r2SCAN+rVV10 predicts that amorphous Sn11Te89 (remark: a learned potential made the glass) has a gravimetric density of 5.932 g/cm3, an elastic modulus (E) of 22.4 GPa, a mean coordination number of 2.67, a mean bond distance of 2.934 Å and a formation energy of 0.0564 eV per atom.

r²SCAN gives amorphous Zr0.5Pb0.27Ti0.23O1.73 (remark: a learned potential made the glass) a total dielectric constant (electronic + ionic) of 24.6.

r2SCAN+rVV10 gives amorphous Bi0.5Ta0.5O2 (remark: a learned potential made the glass) an elastic modulus (E) of 66.5 GPa, an average cation coordination number of 5.68, a mean bond distance of 2.151 Å and a formation energy of -2.34 eV per atom.

r2SCAN+rVV10 predicts that amorphous Se0.5Sb0.3Ga0.1Te0.1 (remark: a learned potential made the glass) has a gravimetric density of 5.197 g/cm3, an elastic modulus (E) of 20.0 GPa, a mean coordination number of 2.74, a mean bond distance of 2.618 Å and a formation energy of -0.261 eV per atom.

r2SCAN+rVV10 gives amorphous Ti88Pb12 oxide (remark: a learned potential made the glass) a gravimetric density of 4.628 g/cm3, an elastic modulus (E) of 95.1 GPa, an average cation coordination number of 5.66, a mean bond distance of 2.029 Å and a formation energy of -3.13 eV per atom.

r2SCAN with HSE06's shift gives amorphous In0.67Al0.33O1.5 (remark: a learned potential made the glass) a n at 633 nm of 1.973.

HSE06 gives amorphous Si0.95Al0.05O1.975 (remark: a learned potential made the glass) a theoretical electronic gap counting tail states of 6.45 eV.

r2SCAN with HSE06's shift predicts that a-LaTiOx (La:Ti = 60:40) (remark: a learned potential made the glass) has a theoretical Tauc gap of 4.53 eV and a n at 633 nm of 2.139.

HSE06 predicts that amorphous Mg0.65Si0.35O1.35 (remark: a learned potential made the glass) has a theoretical electronic gap counting tail states of 5.25 eV.

r2SCAN with HSE06's shift predicts that amorphous Ga19Te50S31 (remark: a learned potential made the glass) has a n at 1550 nm of 3.860.

r2SCAN+rVV10 gives amorphous Si0.72Al0.28OxNy (N/(N+O) = 0.15) (remark: a learned potential made the glass) a gravimetric density of 2.554 g/cm3, an elastic modulus (E) of 99.4 GPa, an average cation coordination number of 4.03, a mean bond distance of 1.684 Å and a formation energy of -2.66 eV per atom.

r²SCAN gives amorphous H0.37Si0.35C0.28 (ρ = 2.169 g/cm³) (remark: a learned potential made the glass) a total dielectric constant (electronic + ionic) of 7.94.